compound & system & theory & result \\
\hline
OH-terminated α-cristobalite SiO$_2$(101) with 4.9 single Si-OH groups per nm² & band of the Si-O stretch of OH bonded to Si (mixed with the bend of OH bonded to Si; motion of the slab's own bonds; one mode per cell) at the reacting site before the step Hf-O-H* + Zr(NMe2)4 → Hf-O-Zr(NMe2)3* + HNMe2 (earlier: HfCl4 binds at O-H and loses Cl as HCl, then H2O replaces the grafted group's Cl with OH, releasing HCl (three times)), simulation cell of 1.6 nm² & rev-vdW-DF2 & avg. bond length (stretching bonds) 1.628 angstrom \\
otherwise bare Si(001)(2×1) capped by a single Ge layer & band of the antisymmetric Si-H stretch of SiH2 bonded to two Ge (one mode per cell) at the reacting site before the step SiH2* → SiH* + H* (bridging neighbouring atoms of two dimers in one row (Ge and Ge)), simulation cell of 2.4 nm² & r2SCAN+rVV10 & avg. bond length (stretching bonds) 1.491 angstrom; longitudinal interatomic force constant (Cartesian IFC) of the bond 16.3 eV/Å² \\